Simulation summary

When a Ga atom (bonded to 5 O; 3.45 Å from the defect) at an O vacancy holding one H (charge -1; as H on metal; the missing O was bonded to 2 Ga and 1 Zn; nearest metals In at 2.0 Å, In at 2.1 Å, In at 2.4 Å, Ga at 2.8 Å and Ga at 3.5 Å) in amorphous InGaZnO4 is calculated with LAK on r2SCAN geometries (remark: such values missed their lab check; a learned potential made the glass; it may ionize in a larger cell; metals trap two of the electrons, and in HSE06 such forms are almost never as stable as charge +1), the quadrupole interaction constant C_Q of the ⁷¹Ga nucleus is -13.4 MHz.